Simulation summary

Within LDA, GeSiCSn (space group #160) (uniaxial strain ε = +2% along [0001]) is found to have a density of states within about 0.2 eV of the Fermi level of 0.050 states/eV per atom, an energy relative to the unstrained cell of 5.006 meV/atom and a uniaxial stress, positive in tension of 4.413 GPa. Within RPBE, Fe₃CoB₄ (space group #6) (uniaxial strain ε = +3% along [010]) is found to have a density of states within about 0.2 eV of the Fermi level of 0.700 states/eV per atom, a spin polarisation near the Fermi level of -70.42 % and a largest spin moment on one atom of 1.314 μB.